Simulation summary

GeSb2Se2Te2 (R3m), neutral Te vacancy (next to 6 Sb), 28-atom cell, chemical potentials of the pure elements by r2SCAN+rVV10 (remark: doubtful: it includes the strain energy of another functional's geometry) -> defect formation enthalpy ΔHf 1.76 eV
In4Ga3AlN8 (Cm), neutral N vacancy (site 2 of 8), 32-atom cell, from the pure elements by PET-OMat-S (machine-learned potential) -> defect formation enthalpy ΔHf 0.74 eV
Nb2MoN3 (Cmcm), neutral Nb vacancy, 36-atom cell, chemical potentials of the pure elements by r2SCAN+SOC (remark: doubtful: it includes the strain energy of another functional's geometry) -> defect formation enthalpy ΔHf 0.61 eV
ordered Zr0.5Ti0.5S2 (P-3m1), neutral S self-interstitial, 24-atom cell, chemical potentials of the pure elements by r²SCAN (remark: doubtful: it includes the strain energy of another functional's geometry) -> defect formation enthalpy ΔHf 2.35 eV
La4Ti3O12 (R-3), neutral La vacancy (6-fold site), 38-atom cell, chemical potentials of the pure elements by GGA-PBE -> defect formation enthalpy ΔHf 12.23 eV
CdZrN2 (R-3m), neutral Cd antisite on the Zr site, 28-atom cell, chemical potentials of the pure elements by GGA-PBEsol -> defect formation enthalpy ΔHf 7.37 eV
rutile RhO2, neutral Rh vacancy, O-rich limit, 24-atom supercell by SevenNet-0 (machine-learned potential) -> defect formation enthalpy ΔHf 2.36 eV
Sr2SnS4 (Ama2), neutral Sr vacancy (7-fold site), 28-atom cell, chemical potentials of the pure elements by GGA-PBEsol -> defect formation enthalpy ΔHf 6.08 eV
La2O2S (C2/m), neutral O vacancy, +1.2% biaxial (10-10) strain, 30-atom supercell, elemental reference states by r²SCAN (remark: doubtful: it includes the strain energy of another functional's geometry) -> defect formation enthalpy ΔHf 6.78 eV
LiCu2P2 (I4/mmm), neutral Cu antisite on the P site, 25-atom cell, chemical potentials of the pure elements by GGA-PBEsol (remark: doubtful: it includes the strain energy of another functional's geometry) -> defect formation enthalpy ΔHf 1.39 eV
VPtSi (F-43m), neutral Si vacancy, 24-atom cell, chemical potentials of the pure elements by r²SCAN (remark: doubtful) -> defect formation enthalpy ΔHf 2.53 eV
C15 NbCr2 (Fd-3m), neutral Nb antisite on the Cr site, Cr-rich limit, 24-atom supercell by GGA-PBE -> defect formation enthalpy ΔHf 0.79 eV
cuprite (Cu2O), neutral O self-interstitial, Cu-rich limit, 24-atom supercell by r²SCAN (remark: doubtful: it includes the strain energy of another functional's geometry) -> defect formation enthalpy ΔHf 1.27 eV
Ga3AlO6 (R3), neutral Ga-on-Al antisite, 40-atom cell, from the pure elements by r²SCAN -> defect formation enthalpy ΔHf 3.12 eV
antiferrodistortive SrTiO3, neutral Sr vacancy, 40-atom cell, chemical potentials of the pure elements by WC (remark: doubtful: it includes the strain energy of another functional's geometry) -> defect formation enthalpy ΔHf 8.87 eV
CsInO2 (P63/mmc), neutral O vacancy, 32-atom cell, chemical potentials of the pure elements by MACE-MPA-0 (machine-learned potential) -> defect formation enthalpy ΔHf 4.38 eV